When Ga substituting for Cd in CdZn2O3 in P3m1 (1 in 4) is calculated with PET-OMAD-S (machine-learned potential), the substitution energy is -2.03 eV.
We ran PET-OMat-S (machine-learned potential) on germanium on the aluminum site (Ge_Al) (site 3 of 3) in Ga5Al3Se8 in P3m1 (sublattice concentration 1/9) (remark: doubtful: it includes the strain energy of another functional's geometry) and found that its substitution energy is 1.72 eV.
When Cl substituting for S in shandite-type Ni3Sn2S2 in R-3m (1 in 8) is calculated with PBEsol, the substitution energy is 0.60 eV.
We ran LAK on tellurium on the arsenic site (Te_As) (site 3 of 3) in Al5P2As3 in Cm (sublattice concentration 1/9) (remark: doubtful: it includes the strain energy of another functional's geometry) and found that its substitution energy is 1.95 eV.
When Sb substituting for S in LiScS2 in R-3m (1 in 14) is calculated with PBE, the substitution energy is 3.95 eV.
When bismuth on a lattice site (Bi_S) in S in P3221 (sublattice concentration 1/27) is calculated with MACE-MPA-0+D3(BJ) (machine-learned potential), the substitution energy is -0.18 eV.
When scandium on the vanadium site (Sc_V) in MoVS4 in P-6m2 (sublattice concentration 1/4) is calculated with LDA (remark: doubtful: it includes the strain energy of another functional's geometry), the substitution energy is -0.07 eV.
We ran PBEsol on tin on the indium site (Sn_In) in InAl3O6 in R3 (sublattice concentration 1/4) and found that its substitution energy is 1.69 eV.
When Au substituting for Pt in NiAs-type PtSn in P63/mmc (1 in 16) is calculated with SevenNet-0 (machine-learned potential), the substitution energy is 0.87 eV.
When iridium on the platinum site (Ir_Pt) in PtHg2GaPb2 in R-3m (sublattice concentration 1/4) is calculated with PET-OMat-S (machine-learned potential), the substitution energy is 1.10 eV.
We ran PBE on Sn substituting for Ga in ScGaN2 in R-3m (1 in 7) and found that its substitution energy is 1.83 eV.
We ran PBEsol on mercury on the aluminum site (Hg_Al) (site 2 of 2) in D022 ZrAl3 (sublattice concentration 1/27) (remark: doubtful: it includes the strain energy of another functional's geometry) and found that its substitution energy is -0.13 eV.
We ran r²SCAN on cadmium on the gallium site (Cd_Ga) in InGaAl2O6 in R3 (sublattice concentration 1/4) (remark: doubtful: it includes the strain energy of another functional's geometry) and found that its substitution energy is 4.26 eV.
We ran PBE on C substituting for N (site 2 of 4) in GeSi2N4 in Cc (1 in 16) (remark: doubtful) and found that its substitution energy is 2.72 eV.
We ran WC on Sc substituting for Ba in Cs2BaHfS4 in P-3m1 (1 in 4) (remark: doubtful: it includes the strain energy of another functional's geometry) and found that its substitution energy is -2.09 eV.
We ran r²SCAN on lithium on the sodium site (Li_Na) in NaNbS2 in P63/mmc (sublattice concentration 1/8) and found that its substitution energy is -0.12 eV.